| Compound | Space group | System | Method | Remark | Ionisation energy [eV] |
|---|---|---|---|---|---|
| (001) Cu₂HfSSe₂ surface | C2/m | 6.6 Å thick layer | HISS | - | 5.17 |
| (110) ThRhSb surface | F4̄3m | 4.7 Å thick layer | DFT (r2SCAN) | - | 3.58 |
| ZrSe₂Cl₂ | C2/m | nanosheet, 2-layer-thick film | TASK | - | 6.08 |
| (101) Hg₂SiTe₄ surface | I4̄2m | 16.7 Å thick layer | DFT (LDA) | - | 5.36 |
| (112̄0) BaMnWO₆ surface | P312 | 7.6 Å thick layer | DFT (r2SCAN) | - | 6.04 |
| MgHgS2 | Cm | (010) surface, 4.1 Å film | hybrid DFT (HSE06) | - | 6.72 |
| (112̄0) ordered Mg₀.₄Cd₀.₆S₀.₂Se₀.₈ surface | R3m | 4.2 Å thick layer | HISS | - | 6.94 |
| MoSeTe | - | bismuth incorporated on the tellurium sublattice in a sheet, 1-in-12 replacement | HSEsol | - | 5.34 |
| scandium niobate (ScNbO₄) | C2/m | (110) surface plane, 11.1 Å thick layer | DFT-PBEsol | - | 7.02 |
| (112̄0) ordered In₀.₅Ga₀.₅P₀.₇₅As₀.₂₅ surface | P3m1 | 6.0 Å thick layer | r2SCAN+D3(BJ) | - | 5.63 |
| HfZr2S6 | - | Ta substituting for Hf in a sheet, 1 in 4 | HSE12s | - | 5.43 |
| (112̄0) Rb₂AgRhCl₆ surface | P3̄m1 | 10.4 Å thick layer | DFT (r2SCAN) | - | 5.73 |
| (010) Pb₃SSeTe surface | P2₁/m | 8.7 Å thick layer | DFT (r2SCAN) | - | 4.96 |
| (112̄0) ordered AlP₀.₂₅As₀.₂₅Sb₀.₅ surface | P3m1 | 10.3 Å thick layer | DFT-PBEsol | - | 5.01 |
| zirconium monotelluride (ZrTe) | - | neutral tellurium vacancy in a sheet, cell size N_atoms = 36 | HSE12s | doubtful | 3.90 |
| Ga3NP2 | Imm2 | (010) surface, 21.9 Å film | PBEsol+D3(BJ) | - | 5.21 |
| ordered GaTe₀.₂₅S₀.₇₅ | Cm | nanosheet, 2-layer-thick film | HISS+SOC | doubtful | 5.46 |
| GeSSe | Pmm2 | sheet, 3 layers | MS1 | doubtful: the smearing may have much effect on the result | 4.07 |
| (001) InNiO₃ surface | Pnma | 5.1 Å thick layer | DFT (r2SCAN) | - | 6.19 |
| (112̄0) ordered In₀.₅GaAl₀.₅O₃ surface | R3̄ | 10.3 Å thick layer | DFT (r2SCAN) | - | 7.63 |
| (100) InGa₂As₂Sb surface | I4̄m2 | 10.5 Å thick layer | DFT-PBEsol | - | 4.62 |
| BaSrCrO4 | P21/m | (010) surface, 5.8 Å film | hybrid DFT (HSE06) | - | 4.58 |
| (001) CuIrS₂ surface | C2/m | 12.2 Å thick layer | BLYP | - | 4.62 |
| (112̄0) FrZnAs surface | P6̄m2 | 6.4 Å thick layer | r2SCAN+SOC | - | 3.40 |
| (010) K₂VCl₃F surface | Immm | 4.9 Å thick layer | hybrid DFT (HSE06) | not the ground state | 4.57 |
| (110) CsZnI₃ surface | C2/m | 8.2 Å thick layer | TASK | - | 6.39 |
| VMoF6 | R-3 | (10-10) surface, 7.4 Å film | hybrid DFT (HSE06) | - | 7.57 |
| (010) ordered Sc₀.₂₅In₀.₂₅Al₀.₅N surface | C2/m | 7.6 Å thick layer | r2SCAN+rVV10 | - | 4.33 |
| BeO | F-43m | (110) surface, 10.8 Å film | LAK | - | 7.67 |
| RhTeBr | P3m1 | nanosheet, 2-layer-thick film | DFT (r2SCAN) | doubtful | 4.72 |
| (100) BaMgY₂O₅ surface | Immm | 3.8 Å thick layer | TPSS | - | 4.21 |
| (112̄0) Al₂BP₂As surface | P3m1 | 3.7 Å thick layer | TM | - | 5.65 |